Calculated properties

Pt$_{3}$Zn$_{2}$Te [I4/mmm] by r2SCAN+rVV10 → V/N 17 Å³ per atom